Calculated properties

- BaCaMnCoO5 [I4/mmm], +1% uniaxial strain along [001]: MACE-MPA-0 (machine-learned potential) energy relative to the unstrained structure 0.493 meV atom⁻¹, uniaxial stress σ (positive in tension) 1.198 GPa
- Cu4Ag2PdIn3Sn2 [Pm], +3% uniaxial strain along [001]: r²SCAN (remark: doubtful) energy relative to the unstrained structure 2.645 meV atom⁻¹
- cubic RhGa [P2₁3], (001) in-plane biaxial strain of +2%: PET-MAD-S 1.6 (machine-learned potential) energy relative to the unstrained structure 7.417 meV atom⁻¹, avg. in-plane stress (+ = tension) 4.080 GPa
- rhombohedral GeI₃ [R3̄], under biaxial strain of +3% in the (101̄0) plane, other dimensions fixed: rev-vdW-DF2 energy relative to the unstrained structure 3.694 meV atom⁻¹, avg. in-plane stress (+ = tension) 0.428 GPa
- triclinic C₁₈H₁₂Br₄ [P1̄], (001) in-plane biaxial strain of -1.2%: r2SCAN+D3(BJ) energy relative to the unstrained structure 0.202 meV atom⁻¹, avg. in-plane stress (+ = tension) -0.228 GPa
- rhombohedral In₃VO₇ [R3m], under biaxial strain of +2% in the (0001) plane, other dimensions fixed: PET-MAD-S 1.6+D3(BJ) (machine-learned potential) energy relative to the unstrained structure 6.817 meV atom⁻¹, avg. in-plane stress (+ = tension) 3.657 GPa
- Mg2Ti2Ir2InAl [P-4m2], +1% biaxial strain in the (001) plane: MACE-MPA-0 (machine-learned potential) energy relative to the unstrained structure 0.914 meV atom⁻¹, avg. in-plane stress (+ = tension) 0.911 GPa
- Kr [Fm-3m], +2% biaxial strain in the (111) plane: MACE-MPA-0+D3(BJ) (machine-learned potential) energy relative to the unstrained structure 0.417 meV atom⁻¹, avg. in-plane stress (+ = tension) 0.041 GPa
- tetragonal ZrIrGa₅ [P4/mmm], (001) in-plane biaxial strain of +1%: GGA-PBEsol (remark: doubtful) energy relative to the unstrained structure 1.897 meV atom⁻¹
- rhombohedral Pb₄SnSe₃Te₂ [R3m], (112̄0) in-plane biaxial strain of +0.75%: GFN1-xTB (tight binding) energy relative to the unstrained structure 1.612 meV atom⁻¹, avg. in-plane stress (+ = tension) 1.251 GPa
- rhombohedral Ag₃AsO₄ [R3c], uniaxial strain ∥ [112̄0]: -1%: GGA-PBEsol energy relative to the unstrained structure 0.161 meV atom⁻¹, uniaxial stress σ (positive in tension) -0.276 GPa
- hexagonal YAuO₂ [P6₃/mmc], (0001) in-plane biaxial strain of +1%: CHGNet 0.3.0+D3(BJ) (machine-learned potential) energy relative to the unstrained structure 1.287 meV atom⁻¹, avg. in-plane stress (+ = tension) 1.293 GPa
- orthorhombic CdHg₃Te₄ [Pmn2₁], (001) in-plane biaxial strain of -1.5%: GAM energy relative to the unstrained structure 3.694 meV atom⁻¹, avg. in-plane stress (+ = tension) -0.875 GPa
- wollastonite-type CaGeO₃, (001) in-plane biaxial strain of +0.8%: r²SCAN energy relative to the unstrained structure 0.774 meV atom⁻¹, avg. in-plane stress (+ = tension) 1.351 GPa
- Pt5Ag3 [Amm2], -0.5% biaxial strain in the (001) plane: EAM (force field) energy relative to the unstrained structure 0.663 meV atom⁻¹, avg. in-plane stress (+ = tension) -1.358 GPa
- cubic BaTiO₃ [Pm3̄m], +3% shear, axes [001] and [110]: PET-MAD-S 1.6 (machine-learned potential) energy relative to the unstrained structure 4.568 meV atom⁻¹, shearing stress (τ) 3.801 GPa
- chalcopyrite ZnGeP₂, under biaxial strain of -1.5% in the (110) plane, other dimensions fixed: PET-OMat-S (machine-learned potential) energy relative to the unstrained structure 5.378 meV atom⁻¹, avg. in-plane stress (+ = tension) -2.919 GPa
- orthorhombic V₂Cu₃Ni₃ [Pmmm], uniaxial strain ∥ [010]: +2.4%: PET-OMat-S (machine-learned potential) (remark: doubtful: it relaxed to a cell whose proportions differ from the given one's by over 8%) energy relative to the unstrained structure 1.377 meV atom⁻¹, uniaxial stress σ (positive in tension) 1.432 GPa
- TaNbMn2Ni4 [P4/mmm], -0.5% uniaxial strain along [001]: MACE-MPA-0 (machine-learned potential) energy relative to the unstrained structure 0.135 meV atom⁻¹, uniaxial stress σ (positive in tension) -0.728 GPa
- tetragonal Rb₂Cu₂TiS₄ [P4₂/mcm], under biaxial strain of +1% in the (001) plane, other dimensions fixed: PET-OMat-S (machine-learned potential) energy relative to the unstrained structure 1.299 meV atom⁻¹, avg. in-plane stress (+ = tension) 0.862 GPa
- hexagonal Li₃N [P6/mmm], (0001) in-plane biaxial strain of -2.4%: PET-OMat-S (machine-learned potential) energy relative to the unstrained structure 6.873 meV atom⁻¹, avg. in-plane stress (+ = tension) -4.366 GPa
- orthorhombic Co₅CuTi₆ [Cmmm], (100) in-plane biaxial strain of -2%: MACE-MPA-0 (machine-learned potential) energy relative to the unstrained structure 7.084 meV atom⁻¹, avg. in-plane stress (+ = tension) -4.404 GPa
- hexagonal Ti₄AlN₃ [P6₃/mmc], under biaxial strain of +3% in the (101̄0) plane, other dimensions fixed: r²SCAN energy relative to the unstrained structure 29.93 meV atom⁻¹, avg. in-plane stress (+ = tension) 13.24 GPa
- AgAlO2 [Pna21], +1.5% uniaxial strain along [010], other dimensions held: PET-MAD-S 1.6+D3(BJ) (machine-learned potential) energy relative to the unstrained structure 1.682 meV atom⁻¹, uniaxial stress σ (positive in tension) 2.769 GPa